DFT results

Q: What does GGA-PBEsol give for Ga substituting for Mo in Mo3Ir [Pm-3n] (1 in 24)?
A: The substitution energy is 0.0 eV.